r²SCAN with HSE06 band edges run on Ag2PSe3 (space group No. 19), I_Se, Wyckoff site 4a, (x, y, z) = (0.21, 0.88, 0.74), atomic chemical potentials minimizing the defect formation energy finished: formation energy with Fermi level in mid gap = 1.75 eV
r²SCAN+rVV10 run on AgCuInGaTe4 (space group I-4), self-trapped electron (remark: no self-trapped carrier was found) finished: trapping energy = 0.00 eV